Calculated properties

## Lu2CTe in R-3m
DFT (PBEsol) results
volume: 20 Å³/atom

## AgPbF$_{6}$ in P$\bar{1}$, #2
DFT (PBE) results
formation energy: -1.6 eV/atom